Computed values

PET-OMat-S (machine-learned potential) predicts that orthorhombic Sc$_{6}$ZnAl$_{5}$ (Cmmm) has a formation energy of -0.4 eV/atom. r2SCAN gives monoclinic Cu$_{3}$AuPd$_{6}$ (C2) a formation energy of -0.1 eV/atom. HSE06 predicts that rhombohedral Ag$_{3}$HfF$_{7}$ (R3m) (remark: doubtful: it includes the strain energy of another functional's geometry) has a formation energy of -2.4 eV/atom. r2SCAN predicts that trigonal Fe$_{3}$Co$_{2}$Pd (P$\bar{3}$m1) has a formation energy of -0.1 eV/atom.